Simulation summary

| crystal | space group | method | E_f [eV/atom] |
|---|---|---|---|
| trigonal Ag₅LiBr₆ | P3m1 | r²SCAN+rVV10 | -0.57 |
| TiVFe4 | F-43m | r2SCAN meta-GGA | -0.08 |
| monoclinic AlNi₃Si | C2/m | r2SCAN meta-GGA | -0.54 |
| monoclinic C₂₂H₁₄BrN₃ | Cc | r²SCAN+rVV10 | 0.05 |
| orthorhombic RhRu₃Ti₄ | Pmmm | r2SCAN meta-GGA | -0.83 |
| BiCm3O7 | Cmcm | r2SCAN meta-GGA | -2.77 |
| tetragonal BiPd₂La₂ | P4/mbm | r²SCAN+rVV10 | -0.97 |
| orthorhombic Al₂Ba₅Se₈ | Cmce | r²SCAN+rVV10 | -2.00 |
| monoclinic AlTl₄F₇ | C2/m | r²SCAN+rVV10 | -2.57 |
| hexagonal ordered HfAs₀.₅P₀.₅ | P6₃/mmc | r2SCAN meta-GGA | -1.35 |
| orthorhombic ZrSb | Cmcm | r2SCAN meta-GGA | -0.81 |
| monoclinic NbGd₃O₇ | Pc | r2SCAN meta-GGA | -3.44 |